When a Ga atom (bonded to 5 O at 1.90 to 2.10 Å) in amorphous Ga2O3 (defect-free, quenched sample 7) is calculated with DFT (r2SCAN) (remark: such values missed their lab check; a learned potential made the glass), the ⁷¹Ga quadrupole coupling C_Q (eQV_zz/h) is 18.9 MHz and the η_Q is 0.70.
When a Ga atom (bonded to 4 O; 2.50 Å from the defect) at interstitial H (charge +1; as a hydroxyl; nearest metals Ga at 2.5 Å, In at 2.7 Å, In at 2.7 Å, Ga at 2.8 Å and In at 3.1 Å) in a-In-Ga-O (cation ratio In:Ga = 1:1) is calculated with HSE06 on r2SCAN geometries (remark: such values missed their lab check; a learned potential made the glass), the ⁷¹Ga quadrupole coupling C_Q (eQV_zz/h) is -20.4 MHz.
We ran HSE06 on r2SCAN geometries on a Ga atom (bonded to 4 O; to 5 O without the defect; 2.77 Å from the defect) at interstitial H (charge -1; as a hydroxyl; nearest metals In at 2.6 Å, Ga at 2.6 Å, In at 2.7 Å, Ga at 2.8 Å and In at 2.8 Å) in amorphous In-Ga-Zn oxide (In:Ga:Zn = 2:3:1) (remark: such values missed their lab check; a learned potential made the glass; metals trap two of the electrons, and in HSE06 such forms are almost never as stable as charge +1; includes a lasting rearrangement of the glass) and found that its ⁷¹Ga quadrupole coupling C_Q (eQV_zz/h) is 26.8 MHz.
We ran DFT (r2SCAN) on a Ga atom (bonded to 4 O at 1.75 to 1.91 Å) in a-Ga-Zn-O (cation ratio Ga:Zn = 5:1) (defect-free, quenched sample 5) (remark: such values missed their lab check; a learned potential made the glass) and found that its ⁷¹Ga quadrupole coupling C_Q (eQV_zz/h) is -24.5 MHz and its η_Q is 0.73.
When a Ga atom (bonded to 4 O at 1.80 to 1.90 Å) in amorphous Ga-Zn oxide (Ga:Zn = 2:1) (defect-free, quenched sample 7) is calculated with DFT (r2SCAN) (remark: such values missed their lab check; a learned potential made the glass), the ⁷¹Ga quadrupole coupling C_Q (eQV_zz/h) is -13.1 MHz and the η_Q is 0.74.
We ran LAK on r2SCAN geometries on a Ga atom (bonded to 4 O; 3.60 Å from the defect) at an O vacancy holding one H (charge +1; as H on metal; the missing O was bonded to 1 In and 2 Ga; nearest metals Ga at 1.6 Å, Ga at 2.0 Å, In at 2.5 Å, Ga at 3.3 Å and Ga at 3.6 Å) in a-In-Ga-O (cation ratio In:Ga = 1:5) (remark: such values missed their lab check; a learned potential made the glass) and found that its ⁷¹Ga quadrupole coupling C_Q (eQV_zz/h) is 23.7 MHz.
When a Ga atom (bonded to 4 O; 3.72 Å from the defect) at interstitial H (charge +1; as a hydroxyl; nearest metals Ga at 2.4 Å, Zn at 2.6 Å, Zn at 2.6 Å, Ga at 2.6 Å and Zn at 2.7 Å) in a-Ga-Zn-O (cation ratio Ga:Zn = 1:1) is calculated with HSE06 on r2SCAN geometries (remark: such values missed their lab check; a learned potential made the glass), the ⁷¹Ga quadrupole coupling C_Q (eQV_zz/h) is -17.5 MHz.
We ran DFT (r2SCAN) on a Ga atom (bonded to 4 O; 3.18 Å from the defect) at an O vacancy with one H 3.4 Å away (charge -1; as H on metal; the missing O was bonded to 2 Ga and 2 Zn; the metals nearest to the vacant site are Zn at 1.3 Å, Zn at 1.6 Å, Ga at 2.3 Å, In at 2.8 Å and Ga at 3.2 Å) in amorphous InGaZnO4 quenched at 3 K/ps (remark: such values missed their lab check; a learned potential made the glass; it may ionize in a larger cell; metals trap two of the electrons, and in HSE06 such forms are almost never as stable as charge +1) and found that its ⁷¹Ga quadrupole coupling C_Q (eQV_zz/h) is 21.0 MHz and its η_Q is 0.76.
When a Ga atom (bonded to 4 O; 3.85 Å from the defect) at an O vacancy holding one H (charge +1; as H on metal; the missing O was bonded to 3 In and 1 Ga; nearest metals Ga at 1.9 Å, In at 2.1 Å, In at 2.3 Å, In at 2.7 Å and In at 3.6 Å) in a-In-Ga-O (cation ratio In:Ga = 1:2) is calculated with LAK on r2SCAN geometries (remark: such values missed their lab check; a learned potential made the glass; the sign means little, as η is near 1), the ⁷¹Ga quadrupole coupling C_Q (eQV_zz/h) is -14.4 MHz.
When a Ga atom (with a share of the trapped electrons; neighbours O at 1.88, 2.00, 2.08 and 2.13 Å; nearest metal In at 2.86 Å; 1.88 Å from the defect) at an O vacancy holding one H (charge -1; as H on metal; the missing O was bonded to 2 In and 1 Ga; nearest metals In at 1.9 Å, Ga at 1.9 Å, In at 2.4 Å, Zn at 2.6 Å and Zn at 3.3 Å) in amorphous InGaZnO_x (In/Ga/Zn molar ratio 2/1/3) is calculated with DFT (r2SCAN) (remark: such values missed their lab check; a learned potential made the glass; it may ionize in a larger cell; metals trap two of the electrons, and in HSE06 such forms are almost never as stable as charge +1; the sign means little, as η is near 1), the ⁷¹Ga quadrupole coupling C_Q (eQV_zz/h) is -14.9 MHz and the η_Q is 0.76.
We ran HSE06 on r2SCAN geometries on a Ga atom (neighbours O at 1.85, 1.87 and 1.88 Å; H at 1.65 Å; nearest metal Zn at 2.97 Å; 1.65 Å from the defect) at an O vacancy holding two H (charge +2; as one H on metal and a hydroxyl; the missing O was bonded to 1 Ga and 3 Zn; nearest metals Ga at 1.7 Å, Zn at 2.1 Å, Zn at 2.3 Å, Zn at 2.9 Å and Ga at 3.4 Å) in amorphous Ga-Zn oxide (Ga:Zn = 1:2) (remark: such values missed their lab check; a learned potential made the glass) and found that its ⁷¹Ga quadrupole coupling C_Q (eQV_zz/h) is -12.4 MHz and its η_Q is 0.55.
When a Ga atom (neighbours O at 1.82, 1.82, 1.90 and 1.95 Å; nearest metal Ga at 2.79 Å; 1.64 Å from the defect) at an O vacancy (charge +2; the missing O was bonded to 2 In, 1 Ga and 1 Zn; nearest metals Ga at 1.6 Å, Zn at 1.9 Å, In at 2.5 Å, In at 2.7 Å and In at 3.3 Å) in amorphous InGaZnO_x (In/Ga/Zn molar ratio 2/1/2) is calculated with LAK on r2SCAN geometries (remark: such values missed their lab check; a learned potential made the glass; includes a lasting rearrangement of the glass), the ⁷¹Ga quadrupole coupling C_Q (eQV_zz/h) is -19.7 MHz and the η_Q is 0.77.